DFT results

monoclinic CSi7(010) slab [Cm], 3.6 Å slab | r²SCAN | conduction band minimum below the vacuum level 4.40 eV
GeAsSe, neutral Ge vacancy (site 1 of 2) in a sheet, 24-atom cell | r²SCAN | conduction band minimum below the vacuum level 4.34 eV
zinc-blende InSb [F-43m], (110) surface, 4.7 Å film | r²SCAN | conduction band minimum below the vacuum level 3.71 eV [measured: electron affinity = 4.59 eV (single crystal, (110) face, photoelectric threshold minus gap)]
trigonal ordered Ga0.5Al0.5Sb(11-20) slab [P3m1], 4.4 Å slab | PBE0@PBE | conduction band minimum below the vacuum level 3.21 eV
2H-SiC [P63mc], (10-10) surface, 5.4 Å film, hydrogen-capped | r²SCAN | conduction band minimum below the vacuum level 1.40 eV
monoclinic ZrSnS4 [C2/m], freestanding sheet, 1 ML | LAK | conduction band minimum below the vacuum level 6.17 eV
rhombohedral ordered In0.5Al0.5Sb(11-20) slab [R3m], 4.5 Å slab | PBE+D3 | conduction band minimum below the vacuum level 3.73 eV
orthorhombic AgTlTe(010) slab [Pnma], 4.9 Å slab | GGA-PBEsol | conduction band minimum below the vacuum level 3.25 eV
orthorhombic Sr3P4(010) slab [Fdd2], 12.9 Å slab | GGA-PBEsol | conduction band minimum below the vacuum level 2.40 eV
MgSb2O6 [P42/mnm], (100) surface, 4.7 Å film | PBE0@PBE | conduction band minimum below the vacuum level 5.55 eV
perovskite calcium manganese oxide(100) slab [Pnma], 5.4 Å slab | DFT-LDA (remark: not the ground state) | conduction band minimum below the vacuum level 4.77 eV
SiSn [Ama2], (100) surface, 8.4 Å film, hydrogen-capped | WC | conduction band minimum below the vacuum level 3.45 eV